* a-HfO$_2$ (6.7 OH/nm²), Ge atom (bonded to 4 Cl, and to 2 O of the surface) of intact adsorbed GeCl4, at a coverage of 0.84/nm²: HSE06 ΔSCF on r2SCAN+rVV10 geometries (remark: its lab check passed, but had no case like this; one small patch, and a learned potential made the glass; a 3p hole stands in for the 3d one; at best metastable, as a reacted form is lower) core-level Ge 3d5/2 binding energy (from the vacuum level of the adsorbate-free surface, calibrated to one measured line) 36.68 eV